First-principles data

interstitial O in amorphous In-Zn oxide (In:Zn = 1:3), at a site where it rests at charge 0 as a peroxide ion, with O bonded to Zn at 2.06 Å, Zn at 2.06 Å, In at 2.40 Å, and O bonded to Zn at 1.96 Å, Zn at 2.16 Å, Zn at 2.24 Å / HSE06 (relaxed in HSE06) (remark: a learned potential made the glass; not checked against measurements, and a related check on crystals missed; one site in one model; a lower form of another sort isn't counted) / transition level ε(0/−1) measured down from the CBM: -0.23 eV / acceptor ionization energy (0/−1): 2.40 eV
amorphous InGaZnO4 containing one interstitial O2 molecule, site adjoining a void, optimized at q = 0 to O2 of spin multiplicity 3, one O with a 2.62 Å bond to In, the other with no M–O bond / HSE06 (relaxed in HSE06) (remark: a learned potential made the glass; not checked against measurements, and a related check on crystals missed; one site in one model) / transition level ε(0/−1) measured down from the CBM: 0.67 eV
substitutional F on the O site in amorphous In-Ga-O (In:Ga = 1:2), threefold O site in the pristine host, with Ga at 1.82 Å and In at 2.10 and 2.21 Å / DD-PBE0 (remark: a learned potential made the glass; not checked against measurements; one site in one model; includes a lasting rearrangement of the glass) / transition level ε(+1/−1) measured down from the CBM: -0.04 eV
H at an O vacancy site in amorphous In Zn oxide with In and Zn in the atomic ratio 1:2, averaged over sites / DD-PBE0 (remark: a learned potential made the glass; not checked against measurements; some of its traps are shallow in r2SCAN, and may ionise in a larger cell) / transition level ε(+1/−1) measured down from the CBM: -0.69 eV / position of the +1/-1 charge-state transition below the conduction band bottom, once each charge state has taken any downhill hop: -0.74 eV
an interstitial O2 molecule in amorphous In-Zn oxide (In:Zn = 1:1), mean over sites beside voids / HSE06 (remark: a learned potential made the glass; not checked against measurements, and a related check on crystals missed; the sites that gave a value needn't be typical) / transition level ε(0/−1) measured down from the CBM: 0.51 eV
H_i in a-In-Ga-O (In:Ga = 2:1), sample average / HSE06 (remark: a learned potential made the glass; not checked against measurements; the RPA puts such levels lower in energy; some of its traps are shallow in r2SCAN, and may ionise in a larger cell) / +1/-1 transition level depth below the conduction band edge, from the global-minimum site of each charge state: -0.81 eV
self-trapped holes (a peroxide at charge +2) in amorphous In-Ga oxide (In:Ga = 3:1), on atoms within a few Å of an O site at the top of the valence band, originally bonded to Ga at 1.81 Å, In at 2.08 Å, In at 2.09 Å / DD-PBE0 (remark: a learned potential made the glass; not checked against measurements, and a related check on crystals missed; a single hole may be bound too weakly; one site in one model) / transition level ε(+2/+1) measured down from the CBM: 1.25 eV / donor ionization energy (+1/0): 1.97 eV / transition level ε(+2/+1) measured from the VBM: 1.75 eV / transition level ε(+1/0) measured from the VBM: 1.03 eV
interstitial O in amorphous In-Zn oxide (In:Zn = 5:1), mean over sites / HSE06 (relaxed in HSE06) (remark: a learned potential made the glass; not checked against measurements, and a related check on crystals missed) / transition level ε(0/−1) measured down from the CBM: 0.02 eV / transition level ε(−1/−2) measured down from the CBM: 0.88 eV / transition level ε(0/−2) measured from the VBM: 1.49 eV / acceptor ionization energy (0/−1): 1.93 eV / transition level ε(−1/−2) measured from the VBM: 1.07 eV